First-principles data

4H-CSi, substitutional vanadium impurity at the silicon site neighboring interstitial carbon, 4H polytype, charge 0, spin 1/2, on the quasi-cubic site of Si, about Cs symmetry, nucleus: C with 3 Si at 1.85 to 1.86 Å and 1 V at 1.97 Å, 1.97 Å from the atom with the most spin, mean of 2 alike by r2SCAN on HSE06 geometries (remark: in a test radical the isotropic part was over 25% off the all-electron value) -> isotropic ¹³C hyperfine coupling constant -7.35 MHz, dipolar part of the ¹³C hyperfine interaction, (A∥ − A_iso)/2 2.18 MHz
cubic diamond (C), Mg_C-N_C associate, charge +1, spin 1, about C3v symmetry, nucleus: C with 3 C at 1.48 to 1.49 Å and 1 Mg at 1.87 Å, with the most spin, mean of 3 alike by PBEsol on HSE06 geometries -> isotropic ¹³C hyperfine coupling constant 17.0 MHz, dipolar part of the ¹³C hyperfine interaction, (A∥ − A_iso)/2 21.3 MHz, ∫(ρ↑ − ρ↓) dV over the atom's Voronoi cell 0.347 electrons